DFT results

| compound | symmetry | case | theory | volume [Å³ per atom] |
|---|---|---|---|---|
| monoclinic Ir2O6Ti | P21/c, #14 | - | r2SCAN | 10.6 |
| tetragonal AgAl2Fe | P4/nmm, #129 | - | r2SCAN | 13.8 |
| monoclinic As4La2Sr3 | C2/m, #12 | - | r2SCAN | 35.6 |
| trigonal C2In4Ni | P-3, #147 | - | r2SCAN | 19.2 |
| tetragonal Cu2NiS2 | P-421m, #113 | - | r2SCAN | 14.7 |
| rhombohedral CoHf2Se6 | R-3m, #166 | - | r²SCAN+rVV10 | 22.3 |
| triclinic O4Ti2V | P1, #1 | - | r²SCAN+U | 10.7 |
| monoclinic Ge5Pt3 | P21/c, #14 | ISPIN = 1 | r2SCAN | 17.9 |